Simulation summary

Compound, Symmetry, Theory, G [GPa], Elastic modulus [GPa]
Li2CuF4, Pc, r²SCAN, 28, 73
NaInSb, No. 164, r²SCAN, 17, 44
MgZn4S5, I-4, r²SCAN, 32, 83
Ta3Pd2, No. 139, r²SCAN, 65, 176